First-principles data

According to DD-r²SCANH, monoclinic Ga₂S₃ (space group Cc, monoclinic) has a calculated largest energy gap near the Fermi level of 3.509 eV and a calculated electronic gap between occupied and empty levels of 3.509 eV. Experiment gives Ga2S3 (Cc) a band gap of 3.4 eV.
According to vdW-DF-cx, the (100) In₂Ir₂La surface (space group I4/mmm, tetragonal) (film thickness 8.6 Å) has a work function of 3.76 eV.
According to HISS+SOC, Ca_La in Ni₃RuLa₂ (space group R3̄m, rhombohedral) (site fraction 1/8) has an electronic density of states near the Fermi level (within about 0.4 eV) of 0.502 states/eV per atom.
At the GGA-PBEsol level, a (10-10) film of CrPdP (about 11 Å thick, with Mn for the outermost Cr) shows a magnetization M of 1.07 μB/atom.